r2SCAN meta-GGA run on glassy Si₂₄.₉Al₈.₁Y₂.₁O₆₅ (remark: a learned potential made the glass) finished: static dielectric constant = 5.035
r2SCAN meta-GGA run on amorphous Ge26P14Si7Te53 (remark: a learned potential made the glass) finished: static dielectric constant = 23.789
r2SCAN meta-GGA run on amorphous Zn53Sn38Ga9 oxide (remark: a learned potential made the glass) finished: static dielectric constant = 15.435
r2SCAN meta-GGA run on glassy Hf₁₁.₁Y₁₀.₄Zr₉.₃Al₅O₆₄.₁ (remark: a learned potential made the glass) finished: static dielectric constant = 19.065
r2SCAN meta-GGA run on amorphous Ge9Se54Te37 (remark: a learned potential made the glass) finished: static dielectric constant = 17.625
r2SCAN meta-GGA run on glassy silicon-selenium (44 at.% Si and 56 at.% Se) (remark: a learned potential made the glass) finished: static dielectric constant = 6.974
r2SCAN meta-GGA run on glassy ITZO (In:Sn:Zn = 43:39:18) (remark: a learned potential made the glass) finished: static dielectric constant = 15.825
r2SCAN meta-GGA run on glassy Ta₂₀.₈Nb₆.₁La₂.₃O₇₀.₈ (remark: a learned potential made the glass) finished: static dielectric constant = 22.157
r2SCAN meta-GGA run on glassy IZO (In:Zn = 70:30) (remark: a learned potential made the glass) finished: static dielectric constant = 15.734
r2SCAN meta-GGA run on glassy IGZO (In:Ga:Zn = 51:34:15) (remark: a learned potential made the glass) finished: static dielectric constant = 14.126
r2SCAN meta-GGA run on glassy (Zr₀.₅₇Ti₀.₄₃)O₂ (remark: a learned potential made the glass) finished: static dielectric constant = 31.669
r2SCAN meta-GGA run on glassy Hf₃₀.₅Al₃.₄O₆₆.₁ (remark: a learned potential made the glass) finished: static dielectric constant = 17.763
r2SCAN meta-GGA run on glassy Sn₂₀.₆Ga₈.₁Zn₄.₈In₃.₃O₆₃.₂ (remark: a learned potential made the glass) finished: static dielectric constant = 14.351
r2SCAN meta-GGA run on glassy Al₁₄.₈Ta₁₃.₄Zr₅.₄O₆₆.₄ (remark: a learned potential made the glass) finished: static dielectric constant = 14.788
r2SCAN meta-GGA run on glassy Al₂₈Mg₉.₅Si₃.₇O₅₈.₈ (remark: a learned potential made the glass) finished: static dielectric constant = 8.161
r2SCAN meta-GGA run on glassy Hf₁₈.₅Sc₁₇.₈O₆₃.₇ (remark: a learned potential made the glass) finished: static dielectric constant = 19.445
r2SCAN meta-GGA run on glassy In₃₀.₆W₄.₅Ga₂.₂O₆₂.₇ (remark: a learned potential made the glass) finished: static dielectric constant = 16.798
r2SCAN meta-GGA run on amorphous Si55Mg24La21 oxide (remark: a learned potential made the glass) finished: static dielectric constant = 8.918
r2SCAN meta-GGA run on glassy Ta₁₂.₇La₈.₅Zr₇.₂Hf₄.₂O₆₇.₄ (remark: a learned potential made the glass) finished: static dielectric constant = 21.552
r2SCAN meta-GGA run on glassy (Hf₀.₃₅Te₀.₆₅)O₂ (remark: a learned potential made the glass) finished: static dielectric constant = 17.939
r2SCAN meta-GGA run on glassy Si₁₄.₁B₁₂.₆Al₁₀.₄O₆₂.₈ (remark: a learned potential made the glass) finished: static dielectric constant = 4.287
r2SCAN meta-GGA run on glassy Ti₁₆Ta₁₀.₁Al₆.₅O₆₇.₃ (remark: a learned potential made the glass) finished: static dielectric constant = 20.848
r2SCAN meta-GGA run on amorphous Al51Y25Hf24 oxide (remark: a learned potential made the glass) finished: static dielectric constant = 13.992
r2SCAN meta-GGA run on glassy Sn₂₄.₆Al₁₀.₅O₆₄.₉ (remark: a learned potential made the glass) finished: static dielectric constant = 12.733